DFT results

r²SCAN+D3(BJ) run on C6H2Br2N2O [P212121], at 1 GPa finished: softest optical mode frequency at q = 0 (negative if unstable) = 20.55 cm⁻¹